Formula & Space group & Functional & Result \\
\hline
ScGaAl & #62 & r2SCAN & field gradient Vzz (Sc) -0.72 ×10²¹ V/m²; field gradient's asymmetry (Sc) 0.64; quadrupole coupling size (Sc) 3.81 MHz; highest NQR line (Sc) 0.781 MHz; field gradient Vzz (Ga) 5.45 ×10²¹ V/m²; field gradient's asymmetry (Ga) 0.11 \\
Pu3I3Cl5 & Amm2 & r2SCAN+rVV10 & formation energy -2.02 eV/atom \\
ZrIr5 & #65 & r2SCAN & mean Bader basin volume (Zr) 10.8 Å³; mean Bader basin volume (Ir) 16.0 Å³ \\
V12Rh3Ga & #47 & r2SCAN & electrons per atom (filled shells, Ga 4p) 2.7; band centre from the Fermi level (filled shells, Ga 4p) -3.13 eV \\
KV2SbO8 & #12 & r2SCAN & mean Bader charge (K) 0.91 e; mean Bader charge (V) 2.28 e; mean Bader charge (Sb) 3.18 e; mean Bader charge (O) -1.08 e \\
CaYGa & Cmcm & r2SCAN & wavelength (dip in reflectance) 700 nm; reflectance (dip in reflectance) 45 % \\
UCo6Ge6 & #191 & r2SCAN & resistivity times mean free path along worst axis 42.2 ×10⁻¹⁶ Ω m²; spin polarisation of current -12 % \\
Mg4Pd2In3 & #12 & r2SCAN & shear modulus 31.5 GPa; Young's modulus 81.5 GPa; Poisson ratio 0.29; density 6.01 g/cm³; hydrostatic bulk modulus 62.8 GPa; universal anisotropy index 1.1 \\